According to HSE06@PBE, the ordered Ge0.5Si0.5O2 (010) surface (Cmmm) (6.1 Å thick layer) has an electron affinity of 4.94 eV.

According to PBEsol, the As2 Ba1 Sr1 Zn1 (11-20) surface (P3m1) (6.6 Å thick layer) has an electron affinity of 2.87 eV.

At the PBEsol+D3(BJ) level, the As1 Ga1 In1 Sb1 (11-20) surface (R3m) (4.4 Å thick layer) shows an electron affinity of 3.85 eV.

According to PBEsol, the half-Heusler LiCdAs (110) surface (F-43m) (8.9 Å thick layer) has an electron affinity of 3.73 eV.

According to r2SCAN+SOC, the ordered Si0.5Ge0.5 (11-20) surface (P3m1) (H-terminated 4.0 Å slab) has an electron affinity of 2.90 eV.

At the PBEsol level, the (001) facet of aluminum orthotantalate (AlTaO4) (P2/c) (9.8 Å thick layer) shows an electron affinity of 3.84 eV.

According to PBEsol, a sheet of SnGeSe4 has an electron affinity of 5.52 eV.

At the HSE06 level, the ordered Sb2Se0.5Te2.5 (010) surface (C2/m) (6.3 Å thick layer) (remark: doubtful: the step to a band edge, which was taken from another method's bands, may not hold here) shows an electron affinity of 4.82 eV.

At the r2SCAN level, the ordered PbS0.5Se0.5 (100) surface (P4/nmm) (8.6 Å thick layer) shows an electron affinity of 3.38 eV.

At the HSE06@PBE level, the B2 Ba2 Ca1 O6 (100) surface (C2/m) (12.6 Å thick layer) shows an electron affinity of 0.83 eV.

According to PBEsol, the Cl1 O1 P1 Sb2 (100) surface (P4/nmm) (7.8 Å thick layer) has an electron affinity of 4.26 eV.

According to PBE+D3(BJ), the wurtzite cadmium(II) selenide (10-10) surface (14.9 Å thick layer) has an electron affinity of 4.59 eV. As measured, CdSe (P63mc) has an electron affinity of 4.95 eV (approximate value).

At the PBEsol level, the (001) facet of scandium orthoaluminate (ScAlO3) (C2/m) (5.8 Å thick layer) shows an electron affinity of 3.26 eV.

At the LDA level, a 2D sheet of alpha-tin(II) oxide (P4/nmm) (thickness of 3 layers) shows an electron affinity of 4.08 eV. As measured, SnO (P4/nmm) has an electron affinity of 3.8 eV (printed film about 4 nm thick, UPS).

At the PBEsol level, the Hg1 Mg2 Se1 Te2 (100) surface (Imm2) (4.5 Å thick layer) shows an electron affinity of 3.73 eV.

According to LDA, a sheet of GeTiO3 has an electron affinity of 4.11 eV.

At the PBEsol level, the O6 Te1 W1 (10-10) surface (R-3) (7.3 Å thick layer) shows an electron affinity of 6.85 eV.

According to HSE06, a 2D sheet of S1 Se1 Zr1 (P-3m1) (thickness of 4 layers) has an electron affinity of 5.02 eV.

According to HSE06@PBE, a 2D sheet of Mo1 S3 Se1 W1 (Cm) (1L) (remark: doubtful) has an electron affinity of 3.78 eV.

At the PBE level, a sheet of SrBi2O4 shows an electron affinity of 1.92 eV.

At the LDA level, the As1 B6 N3 P2 (10-10) surface (P31m) (13.0 Å thick layer) shows an electron affinity of 4.26 eV.

According to HSE06@PBE, the (11-20) surface of GeSi3 (P3m1) (5.8 Å film, hydrogen-capped) has an electron affinity of 2.71 eV.

At the r2SCAN level, the (11-20) facet of magnesium tin nitride (MgSnN2) (R3m) (6.7 Å thick layer) shows an electron affinity of 4.52 eV.

According to vdW-DF-cx, the (010) surface of TlGaAlP3 (Imm2) (6.0 Å film) has an electron affinity of 4.87 eV.

According to r2SCAN+D3(BJ), the (11-20) facet of cadmium monosulfide (CdS) (P6_3/mmc) (15.3 Å thick layer) has an electron affinity of 4.79 eV. Experiment gives CdS (P63mc) an electron affinity of 4.5 eV (approximate value).

According to HSE06@PBE, a 2D sheet of S1 Se1 W1 (P-3m1) (1L) (remark: doubtful) has an electron affinity of 3.64 eV.

At the WC level, the Al1 As1 Ga1 Sb1 (11-20) surface (R3m) (8.3 Å thick layer) shows an electron affinity of 4.09 eV.

At the HSE06@PBE level, the (0001) surface of GaAlO3 (R-3) (13.4 Å film) shows an electron affinity of 2.60 eV.

According to rSCAN, the Na1 Si2 (001) surface (P4_132) (6.4 Å thick layer) has an electron affinity of 3.97 eV.

At the HSE06@PBE level, the zincblende indium monophosphide (110) surface (F-43m) (12.6 Å thick layer) shows an electron affinity of 3.98 eV. In the lab, it shows an electron affinity of 4.38 eV (single crystal, (110) face, photoelectric threshold minus gap).

According to HSE06@PBE, the Cl4 Mg1 Na2 (100) surface (Pbam) (6.9 Å thick layer) has an electron affinity of 2.65 eV.

According to PBE, a thin film exposing the (110) face of lead monoselenide (PbSe) (approximately 15 Å thick, with Sn on the outermost Pb sites) has an electron affinity of 4.41 eV.